Compound & Space group & Theory & Remark & Formation energy [eV per atom] & expt. \\
\hline
orthorhombic CdIn$_2$SiAs$_2$P$_2$ & Fmm2 & mBEEF & doubtful: it includes the strain energy of another functional's geometry & -0.26 & - \\
orthorhombic Sc$_2$NiZnSi$_2$ & Pmm2 & r²SCAN+rVV10 & - & -0.72 & - \\
tetragonal Li$_2$ZnGeTe$_4$ & I-42m & SCAN & doubtful: it includes the strain energy of another functional's geometry & -0.54 & - \\
MnP-type NiSi & Pnma & LAK & doubtful: it includes the strain energy of another functional's geometry & -0.32 & formation enthalpy = -85.9 kJ/mol \\
monoclinic Ca$_4$P$_2$ClBr & P2/m & GAM & - & -1.30 & - \\
orthorhombic Sr$_3$AsP & Pmmn & r2SCAN & - & -1.27 & - \\
orthorhombic Mo$_2$BC & Amm2 & RPA@PBEsol & doubtful: it includes the strain energy of another functional's geometry & 0.07 & - \\
monoclinic PbGeS$_2$Se$_2$ & C2/m & rVV10 & - & -0.12 & - \\
tetragonal AgCu$_2$PSe$_4$ & I-42m & PBEsol & - & -0.12 & - \\
In2GaAlAs4 & Pmm2 & PBEsol & - & -0.26 & - \\
orthorhombic Mg$_6$Cu$_2$AuBi$_3$ & Immm & HSE06 & - & -0.13 & - \\
rhombohedral BaLuTe$_2$ & R-3m & LDA & - & -1.50 & - \\
trigonal RbScZnCl$_6$ & P312 & PBEsol & - & -1.84 & - \\
tetragonal NiCuZnAl & P4mm & PET-OMat-S (machine-learned potential) & - & -0.32 & - \\
SrGa2B2N & I4/mmm & MS2 & - & -0.34 & - \\
rhombohedral VFe$_4$AlPb$_2$ & R-3m & HSE06 & doubtful: it includes the strain energy of another functional's geometry & 0.88 & - \\
PdAg8 & I4/mmm & r2SCAN & - & -0.04 & - \\
orthorhombic Ta$_2$VIr$_3$Rh$_3$Zn$_3$ & Imm2 & r2SCAN & - & -0.60 & - \\
hexagonal LaRhAs & P6$_3$/mmc & SevenNet-l3i5 (machine-learned potential) & - & -1.17 & - \\
monoclinic Al$_2$In$_2$NP$_2$As & Pm & r2SCAN & - & -0.52 & - \\
HfPtZn & P-62m & PET-OMat-S (machine-learned potential) & - & -0.83 & - \\
tetragonal NaLi$_2$SeCl & I4mm & LDA & - & -1.43 & - \\
hexagonal AuAl$_6$Si$_2$ & P-62m & rVV10 & - & 0.02 & - \\
monoclinic KTlS & P2$_1$/m & r2SCAN & - & -0.90 & - \\